{"compound": "PbS (100) grown on Ag2BaGeS4 (001)", "method": "r2SCAN+rVV10 with HSE06 band edges", "valence offset (film less substrate) [eV]": 0.50}
{"compound": "LaP (100) grown on MgO (100)", "method": "r2SCAN+rVV10 with HSE06 band edges", "valence offset (film less substrate) [eV]": 3.23, "conduction offset (film less substrate) [eV]": -3.38}
{"compound": "MgGeAs2 (110) grown on AlGaAs2 (112) [zincblende (110)], lattice match 2", "method": "r2SCAN+rVV10", "remark": "not checked against measurements", "valence offset (film less substrate) [eV]": -0.06, "conduction offset (film less substrate) [eV]": -0.21}
{"compound": "BaSe3 (100) grown on rhombohedral Ga2O3 (0001)", "method": "r2SCAN+rVV10 with HSE06 band edges", "valence offset (film less substrate) [eV]": 3.29, "conduction offset (film less substrate) [eV]": 0.51}